formula	space group	system	theory	remark	result
monoclinic Ga<sub>2</sub>O<sub>3</sub>	-	Hf-for-Ga substitution next to an Al-for-Ga substitution (Hf<sub>Ga</sub>–Al<sub>Ga</sub>), charge +1, on the Ga site with 6 O at 1.94 to 2.07 Å, atom: Hf with 6 O at 2.01 to 2.16 Å, part of the defect	r2SCAN meta-GGA	-	Hf Bader charge q (ground state) 2.65 e
RuSi	Pm-3m, #221	Hf diffusion via vacancies, Si-site substitutional–vacancy pair, vacancy also on the Si site	r2SCAN meta-GGA	-	Q<sub>Bader</sub>(Hf), lowest-energy state 1.65 e; magnetic moment of Hf in the lowest-energy state 0 μB; relaxation volume in the lowest-energy state 2.1 Å³; shortest Hf–Ru interatomic distance in the most stable configuration 2.58 Å; shortest Hf–Si interatomic distance in the most stable configuration 2.91 Å
adsorbate-free Ta (110) facet	-	Hf atom (in C6H18HfN3; bonded to 3 N, and to Ta of the surface) of the adsorbed product of the step Hf(NMe2)4 → Hf(NMe2)3* + NMe2*, 0.81 nm⁻² coverage	r2SCAN on r2SCAN+rVV10 geometries	the product may have lower forms	ground-state q<sub>Bader</sub>(Hf) 1.78 e; net Bader charge of the core-ionized hafnium atom, core-hole charge included 1.29 e; number of electrons gained by the adsorbate on core-hole formation from Bader analysis, which overestimates the charge transfer 1.31
amorphous HfO<sub>2</sub> with a surface fluorine density of 6.7 nm⁻²	-	surface Hf atom (bonded to 5 F and O, and to N of the adsorbate; 1.7 Å below the adsorbate-free surface's top heavy atom) beside intact adsorbed N2H4, 0.84 nm⁻² coverage	r2SCAN on r2SCAN+rVV10 geometries	one small patch, and a learned potential made the glass; the surface is metastable, as it has a lower form; a bond of the surface opens	ground-state q<sub>Bader</sub>(Hf) 2.73 e; net Bader charge of the core-ionized hafnium atom, core-hole charge included 2.92 e
hydroxylated wurtzite ZnO(0001) (5.6 bridging OH/nm²)	-	Hf atom (bonded to 4 Cl, and to O of the surface) of intact adsorbed HfCl4, 0.92 nm⁻² coverage	r2SCAN on r2SCAN+rVV10 geometries	the slab has an unscreened polarization field; a bond of the surface opens; less sure, as electrons probably drifted into a level that the hole pulls down	net Bader charge of the core-ionized hafnium atom, core-hole charge included 2.42 e; number of electrons gained by the adsorbate on core-hole formation from Bader analysis, which overestimates the charge transfer 0.39
NbC	Fm-3m, #225	Hf diffusion via vacancies, Nb-site substitutional–vacancy pair, vacancy also on the Nb site	r2SCAN meta-GGA	-	Q<sub>Bader</sub>(Hf), lowest-energy state 2.04 e; magnetic moment of Hf in the lowest-energy state 0 μB; relaxation volume in the lowest-energy state -0.9 Å³; shortest Hf–C interatomic distance in the most stable configuration 2.26 Å